DFT results

monoclinic WSnS2Se2 (Cm) by PBE+D3(BJ) => density of states within about 0.2 eV of the Fermi level 0.285 states/eV per atom
tetragonal Sn2HfTiO6 (I4mm), at 12 gigapascals by RPBE => volume 12.8 Å³ per atom
orthorhombic TiSiO4 (Cmmm) by PET-OMat-S (machine-learned potential) => lowest optical phonon at the zone centre (negative if imaginary) 86.89 cm⁻¹
trigonal InGa3B2N6 (P3m1) by PET-OMAD-S (machine-learned potential) => volume 10.2 Å³ per atom
1T-HfS2 (P-3m1), +1.6% biaxial strain in the (0001) plane, other dimensions held by HSE06@PBE => calculated band gap 1.90 eV [measured: unstrained HfS2 (P-3m1): band gap 1.96 eV (indirect)]
tetragonal Pb2ZrNbO6 (P4mm), biaxially strained by +2.4% in the (001) plane, cell otherwise fixed by r²SCAN+rVV10 => density of states within about 0.2 eV of the Fermi level 0.257 states/eV per atom
Mg2SiSe6S, two-dimensional structure, -1.5% in-plane biaxial strain by GGA-PBE (remark: doubtful: the cells may differ in a second way, such as a distortion that only some of them made, so their differences needn't come from the stated change) => electron affinity 5.06 eV
orthorhombic InTaO4 (Cmmm) by GGA-PBE => density 7.822 g/cm³, mean distance to the nearest neighbour 2.021 Å, lattice constant a 6.817 Å, lattice constant b 7.090 Å, lattice constant c 3.161 Å, mean distance from the Ta site to its 6 nearest neighbours 2.013 Å